DFT-r2SCAN run on Mo3Co2C (space group P4132) (remark: the magnetic order is undecided) finished: max. atomic moment = 1.74 Bohr magnetons, volume magnetization μ0M = 0.50 T, unsigned degree of spin polarisation at EF = 44 %, magnetic energy difference ΔE = E_other − EFM (lowest-energy other order) = 4 meV per magnetic atom
r2SCAN, by a search for non-collinear orders run on Mn2Fe2Ir2AlB2 (space group Cmmm) finished: net moment μ_net with unconstrained spin directions = 11.27 μB per formula unit
DFT-r2SCAN run on triclinic MnFeGa₂ (space group P1̄, No. 2) finished: mass per unit volume = 7.29 g/cm^3, decomposition energy ΔEd (compound minus competing phases) = 68 meV/atom, cohesive energy = 3.51 eV per atom, DOS(EF) = 0.40 per eV per atom
DFT-r2SCAN run on hexagonal BaAuAs (space group P6₃/mmc, No. 194), (112̄4) slab finished: surface energy = 0.62 J m⁻²
the learned potential PET-MAD, at its own relaxed structure and not DFT's run on Y2MgO4 (space group P21/c) finished: volume V after geometry optimisation with a machine-learned force field = 13.89 Å³/atom, formation energy from a machine learning potential at its own optimized geometries = -3.408 eV per atom, MLIP energy above competing phases (MLIP-relaxed structures) = 226 meV/atom
DFT-r2SCAN run on SrZnAl2S5 (space group C2/m) finished: formation energy = -1.43 eV per atom
DFT-r2SCAN run on SrSc2O2 (space group P4/nmm) finished: formation energy = -2.50 eV per atom
r2SCAN+rVV10 run on orthorhombic BiSc₂O₅ (space group Amm2, No. 38), nonmagnetic calculation finished: cell volume per atom = 14.4 Å³/atom
diffusion Monte Carlo on cohesion (with LDA's fixed nodes) run on orthorhombic Sc₂S₃ (space group Fddd, No. 70) finished: E_coh (DMC) = 5.46 eV per atom; vs observed: cohesive energy = 5.71 eV per atom (heats of formation)
DFT-r2SCAN run on hexagonal W₄Si₃ (space group P6/mmm, No. 191) finished: magnetization M = 0.00 μB/atom
r2SCAN+rVV10 run on trigonal CrZrSe₃F (space group P3̄m1, No. 164) finished: formation energy = -1.68 eV per atom
DFT-r2SCAN run on monoclinic HfTi₄N (space group C2/c, No. 15), (100) slab finished: surface energy = 2.19 J m⁻²
DFT-r2SCAN run on HfInGa2 (space group P-4m2) finished: formation energy = -0.34 eV per atom
r2SCANh run on cubic Hf₃MoN₆ (space group Ia3̄, No. 206) finished: calculated smallest valence-to-conduction band separation at the same k-point = 1.50 eV, calculated band gap with SOC = 1.37 eV, mass per unit volume = 9.81 g/cm^3, decomposition energy ΔEd (compound minus competing phases) = 102 meV/atom
DFT-r2SCAN run on monoclinic Na₂NiCoO₄ (space group C2/c, No. 15) finished: max. atomic moment = 0.90 Bohr magnetons, volume magnetization μ0M = 0.00 T, magnetic energy difference ΔE = E_other − EFM (lowest-energy other order) = -1 meV per magnetic atom
G0W0 with the Bethe-Salpeter equation (from r2SCAN) run on tetragonal RbBaNbO₄ (space group P4/nmm, No. 129) finished: energy of the lowest-lying direct excitonic state at the G₀W₀+BSE level = 3.04 eV, calculated exciton binding energy Eb accounted for in the optical band gap = 0.42 eV